DFT results

| Formula | System | Method | Remark | Peak energy of the proposed reaction pathway with respect to the adsorbed reactant [eV] |
|---|---|---|---|---|
| the reaction Ru(cyclo[C(CH2CH2)CHCHCHCHCH])(chd)* → Ru(chd)* + cyclo[C(CH2CH2)CHCHCHCHCH]* on Ru(10-15) | chd: 1,3-cyclohexadiene | rev-vdW-DF2 | this method missed its lab check; a bond is so stretched that an adsorbate may be little more than its pieces; no saddle, and the path may rise further | 0.00 |